{"formula": "gas-phase dissociation GeMe3(iPr) → GeMe3 + iPr", "xc": "PBE0-D3(BJ)//ωB97X-D3(BJ)", "remark": "not checked against measurements", "BDE(0 K) [eV]": 2.99}
{"formula": "gas-phase dissociation VO(OMe) → V(OMe) + O", "xc": "ωB97M-V//ωB97X-D3(BJ)", "remark": "not checked against measurements; unsure, as CCSD(T) disagrees", "BDE(0 K) [eV]": 6.36}
{"formula": "ZrCl₂(NH₂)(g) dissociating to ZrCl₂(g) and NH₂(g)", "xc": "B2GP-PLYP-D3(BJ)//ωB97X-D3(BJ)", "remark": "not checked against measurements", "BDE(0 K) [eV]": 4.56}
{"formula": "the gas-phase dissociation Zr(NH2)(NMe2)2 → Zr(NMe2)2 + NH2", "xc": "PBE0-D3(BJ)//ωB97X-D3(BJ)", "remark": "not checked against measurements; a ground state's spin is unsure", "BDE(0 K) [eV]": 4.38}
{"formula": "gas-phase dissociation 4-FC6H4NH2 → C6H5FN (SMILES [NH]c1ccc(F)cc1) + H", "case": "parent molecule: 4-fluoroaniline", "xc": "PBE0-D3(BJ)//ωB97X-D3(BJ)", "remark": "not checked against measurements", "BDE(0 K) [eV]": 3.72}
{"formula": "splitting of a free CoCl₃ molecule into neutral CoCl₂ and Cl fragments", "xc": "B2GP-PLYP-D3(BJ)//ωB97X-D3(BJ)", "remark": "not checked against measurements", "BDE(0 K) [eV]": 1.65}
{"formula": "splitting of a free InCl(NH₃) molecule into neutral In(NH₃) and Cl fragments", "xc": "r²SCAN-D4//ωB97X-D3(BJ)", "remark": "not checked against measurements", "BDE(0 K) [eV]": 4.58}
{"formula": "splitting of a free ZnHCl molecule into neutral ZnCl and H fragments", "xc": "CCSD(T)//ωB97X-D3(BJ)", "remark": "not checked against measurements", "BDE(0 K) [eV]": 3.43}
{"formula": "the gas-phase dissociation ZnMe(NMe2) → Zn(NMe2) + CH3", "xc": "r²SCAN-D4//ωB97X-D3(BJ)", "remark": "not checked against measurements", "BDE(0 K) [eV]": 3.01}
{"formula": "gas-phase dissociation SeCl(OEt) → Se(OEt) + Cl", "xc": "CCSD(T)//ωB97X-D3(BJ)", "remark": "not checked against measurements", "BDE(0 K) [eV]": 2.63}
{"formula": "splitting of a free Ta(SiCl₃)Cl₄ molecule into neutral Ta(SiCl₃)Cl₃ and Cl fragments", "xc": "PBE0-D3(BJ)//ωB97X-D3(BJ)", "remark": "not checked against measurements", "BDE(0 K) [eV]": 3.76}
{"formula": "gas-phase dissociation AlHMe → AlH + CH3", "xc": "ωB97M-V//ωB97X-D3(BJ)", "remark": "not checked against measurements", "BDE(0 K) [eV]": 1.84}
{"formula": "gas-phase dissociation GeMe3(CH2tBu) → GeMe3 + CH2tBu", "xc": "B2GP-PLYP-D3(BJ)//ωB97X-D3(BJ)", "remark": "not checked against measurements", "BDE(0 K) [eV]": 3.30}
{"formula": "splitting of a free TiFCl₃ molecule into neutral TiFCl₂ and Cl fragments", "xc": "CCSD(T)//ωB97X-D3(BJ)", "remark": "not checked against measurements; some of this molecule's thresholds have a large triples correction", "BDE(0 K) [eV]": 3.96}
{"formula": "the gas-phase dissociation HfFCl → HfF + Cl", "xc": "B2GP-PLYP-D3(BJ)//ωB97X-D3(BJ)", "remark": "not checked against measurements", "BDE(0 K) [eV]": 5.06}
{"formula": "MoO(NH₂)₂(g) dissociating to MoO(NH₂)(g) and NH₂(g)", "xc": "ωB97M-V//ωB97X-D3(BJ)", "remark": "not checked against measurements; a ground state's spin is unsure", "BDE(0 K) [eV]": 3.70}
{"formula": "the gas-phase dissociation Hdmap → CH3CH(CH2)OH + NMe2", "case": "parent molecule: 1-dimethylamino-2-propanol", "xc": "ωB97M-V//ωB97X-D3(BJ)", "remark": "not checked against measurements", "BDE(0 K) [eV]": 3.44}
{"formula": "splitting of a free AuCl₃ molecule into neutral AuCl₂ and Cl fragments", "xc": "r²SCAN-D4//ωB97X-D3(BJ)", "remark": "not checked against measurements", "BDE(0 K) [eV]": 1.32}
{"formula": "gas-phase dissociation SiH3(iPr) → SiH3 + iPr", "xc": "PBE0-D3(BJ)//ωB97X-D3(BJ)", "remark": "not checked against measurements", "BDE(0 K) [eV]": 3.24}
{"formula": "gas-phase dissociation MoO(Me-amd)2 → Mo(Me-amd)2 + O", "case": "Me-amd: N,N'-dimethylacetamidinato", "xc": "ωB97M-V//ωB97X-D3(BJ)", "remark": "not checked against measurements", "BDE(0 K) [eV]": 6.95}
{"formula": "gas-phase dissociation MgEt2 → MgEt + C2H5", "xc": "r²SCAN-D4//ωB97X-D3(BJ)", "remark": "not checked against measurements", "BDE(0 K) [eV]": 2.02}
{"formula": "the gas-phase dissociation CH3CHF → CH3CF + H", "case": "parent molecule: 1-fluoroethyl radical", "xc": "r²SCAN-D4//ωB97X-D3(BJ)", "remark": "not checked against measurements", "BDE(0 K) [eV]": 4.00}
{"formula": "gas-phase dissociation Si(OMe)2(OEt) → Si(OMe)2 + OEt", "xc": "r²SCAN-D4//ωB97X-D3(BJ)", "remark": "not checked against measurements; a structure keeps a stray imaginary mode", "BDE(0 K) [eV]": 2.86}
{"formula": "RhF₂(OH)(g) dissociating to RhF₂(g) and OH(g)", "xc": "CCSD(T)//ωB97X-D3(BJ)", "remark": "not checked against measurements", "BDE(0 K) [eV]": 2.04}